Simulation summary

* BaIrRhCu (R3m, rhombohedral): PET-OMat-S (machine-learned potential) Hill-averaged shear modulus GH 28.25 GPa, Young's modulus (Voigt–Reuss–Hill average) 75.56 GPa, C11 199.1 GPa, C12 89.74 GPa, C13 21.75 GPa, C33 101.2 GPa
* Cs2AgCl (Cmcm, orthorhombic), neutral missing chlorine atom (VCl), 40 atoms per supercell: PBEsol net spin magnetic moment per cell 0.960 μB, maximum site-projected spin moment 0.026 μB
* BaCuBi (P6_3/mmc, hexagonal), neutral missing copper atom (VCu), 24 atoms per supercell: r2SCAN average displacement of first-nearest-neighbor atoms away from the defect site -0.001 angstrom, largest atomic shift in the host crystal 0.053 angstrom
* LaCuO3 (R-3c, rhombohedral), silver substitutional on copper (AgCu), 1-in-8 replacement: r2SCAN+SOC density of states within about 0.4 eV of the Fermi energy 0.243 states/eV per atom
* ordered Ba0.5Sr1.5GeAs2 (P2_1, monoclinic): r2SCAN lowest photon energy hν with α ≥ 10 μm⁻¹ 1.480 eV, reflectance at 589 nm 37.31 %, optical constant n at 589 nm 3.708, imaginary refractive index (589 nm) 1.223, optical constant n at 193 nm 1.447, imaginary refractive index (193 nm) 1.967
* HfCl2Br2 (P2/c, monoclinic), sulfur substitutional on bromine (SBr), 1-in-12 replacement: r2SCAN+D3(BJ) a 6.337 angstrom, lattice parameter b 7.962 angstrom, c-axis length 6.204 angstrom, mean dopant–nearest-neighbour distance 2.366 angstrom, lattice volume change on a per-atom basis -0.291 %
* TaWS3Te (P1, triclinic): MS2 density of states within about 0.4 eV of the Fermi energy 0.434 states/eV per atom
* Pd3InAs (P1, triclinic), silver substitutional on indium (AgIn) (site 1 of 2), 1-in-6 replacement: r2SCAN density of states within about 0.4 eV of the Fermi energy 0.389 states/eV per atom
* NbWO5 (C2/c): r2SCAN E_f -2.5 eV per atom
* MoCo2Cu (I4/mmm, tetragonal): PBEsol (remark: doubtful: it relaxed to a cell whose proportions differ from the given one's by over 8%) θD from elastic constants 490.7 K
* RbEuS2(11-20) surface (R-3m, rhombohedral), film 8.3 angstroms in thickness: HSE06 (remark: doubtful: the result may have an error that comes from the set-up or the analysis) maximum site-projected spin moment 6.270 μB
* Ta2Nb4CN5 (P-6m2, hexagonal), oxygen substitutional on nitrogen (ON) (site 1 of 3), 1-in-20 replacement: HSE06 density of states within about 0.4 eV of the Fermi energy 0.176 states/eV per atom
* Ba3WO6 (tribarium tungstate) (P2_1/c, monoclinic): LAK (remark: doubtful: it includes the strain energy of another functional's geometry) E_f -3.0 eV per atom
* Sc2CoAs (Amm2, orthorhombic): r2SCAN E_f -0.8 eV per atom
* Al2Si2O7, (010) slab, thickness ≈ 12 Å, indices referred to the ordered cell, Sc substituted for the outermost Al: r2SCAN valence band maximum below the vacuum level 5.8 eV
* LaScPd2Ga2(10-10) surface (P-3m1, trigonal), film 3.8 angstroms in thickness: PBEsol (remark: doubtful) density of states within about 0.2 eV of the Fermi energy 1.212 states/eV per atom